## monoclinic HfZr2S3Te3 (space group Cm, No. 8), -2.4% (001) biaxial strain
r2SCAN+D3(BJ) results
average volume per atom: 26 Å3/atom

## orthorhombic La2Pd2AlInGa4 (space group Pmm2, No. 25)
MACE-MPA-0 (machine-learned potential) results
bulk modulus B: 72 GPa

## tetragonal Sb2InSn (space group P4/mmm, No. 123), -1% (001) biaxial strain
HSE06 hybrid DFT results
average volume per atom: 28 Å3/atom

## cubic AgCr4MnSe8 (space group F-43m, No. 216)
DFT (PBEsol) results
DOS within ~0.4 eV of E_F: 0.271 states/eV per atom
spin polarization P close to the Fermi level: 88.52 %
largest single-site spin moment (m_max): 3.987 Bohr magnetons

## cubic Hf4BC3 (space group Pm-3m, No. 221)
DFT-LDA results
remark: doubtful: it includes the strain energy of another functional's geometry
formation energy from the elements: -0.8 eV atom⁻¹

## Y4As3P (space group Pm-3m)
rev-vdW-DF2 results
average volume per atom: 24 Å3/atom

## r-boron nitride, at a pressure of 4.5 GPa
optB88-vdW results
electron effective mass m*: 0.48 m₀

## TiMn2Pt (space group P4/mmm), spins 90° spiral
DFT-LDA results
largest single-site spin moment (m_max): 1.747 Bohr magnetons
energy relative to the ferromagnetically initialized state: -2.494 meV per Mn atom